A (1 1 0) slab of tetragonal TaPt4 in I4/m, no. 87 (13.3 Å thin film) was studied in HSE, where its calculated electronic band gap equals 0.00 eV. The neutral point defect Pd_i in hexagonal La2PdSb2 in P63mc, no. 186 (40-atom simulation cell) was studied in GGA-PBEsol, where its electronic DOS in a window of about ±0.4 eV centered on the Fermi energy equals 0.268 states/eV per atom.